Simulation summary

the bands' velocities (r2SCAN, with PBEsol's spin-orbit correction) predicts that PdGeTe4 (#10) has a Drude plasma energy at the r2SCAN level, with any correction for the spin-orbit interaction of 5.05 eV.

r2SCAN+rVV10 gives the potassium copper tantalum selenide KCu2TaSe4 (#40) a maximum M_2 (longitudinal acoustic mode) of 183.44 10⁻¹⁵ s³/kg, a maximum n⁷p²/(ρv) for Brillouin scattering of 1729.6 10⁻⁹ m² s/kg, a pressure coefficient of the mean refractive index of 55.89 10⁻³ per GPa and a highest photoelastic stress coefficient of 34.6 per TPa.

HSE gives Sr2PCl (#166) a calculated E_gap of 2.2 eV.

r2SCAN+rVV10 gives La3SnTe2 (C2/c) a V/N of 34 Å³/atom.

r²SCAN gives the strontium silver scandium sulfide Sr2Ag5ScS6 (#12) a bulk modulus B_0 of 65 GPa.

r2SCAN, from the Fermi surface gives the barium lead bismuth oxide Ba4PbBi3O12 (#12) an average Drude plasma frequency of 2.36 eV.

Boltzmann equation in r2SCAN predicts that the barium strontium cerium oxide BaSrCe2O6 (#11) has a ratio of coherence conductivity κ_c to total lattice thermal conductivity κ_L at 300 K (BTE with the r2SCAN functional) of 30.12 %, a lattice thermal conductivity anisotropy ratio κ_max/κ_min at 300 K (BTE, r2SCAN) of 1.22, a minimum over directions of the lattice thermal conductivity κ_l at 300 K from r2SCAN Boltzmann transport of 1.44 W/(m·K), a mean relative phonon linewidth at 300 K (BTE, r2SCAN) of 6.49 % and a lattice thermal conductivity (κ_xx + κ_yy + κ_zz)/3 at 300 K in r2SCAN of 1.6 W/(m·K).

r²SCAN gives the (102) face of MnFeGa intermetallic (#129) a surface energy of 1.7 J/m².

strained cells' stresses (r2SCAN) gives Ca4PBr5 (#12) a longitudinal elastic stiffness given to AMSET of 43 GPa.

r2SCAN+U gives the lithium cobalt fluoride Li4CoF7 (#1) a heat of formation of -2.8 eV/atom.

r²SCAN gives Zr5N6 (C2/m) a bulk modulus B_0 of 219 GPa.

AMSET without the carriers' screening of phonons (r2SCAN's bands fitted to HSE06's, with spin-orbit coupling) gives the yttrium scandium nitride Y2ScN3 (#164) an n-type carrier mobility at 300 K computed with AMSET of 546 cm²/Vs, a (S²σ)_max (n-type, T = 300 K, AMSET) of 20.9 μW/(cm K²), an n-type Seebeck coefficient S (10¹⁹ cm⁻³, 300 K, AMSET) of -188 μV/K, a maximum n-type thermoelectric figure of merit at 300 K for an assumed κ_L of 0.56, an AMSET-calculated n-type mobility at 300 K along the axis with the second-highest mobility of 540 cm²/Vs and a 1/τ_POP (electrons, pure crystal, 300 K) of 12.4 per ps.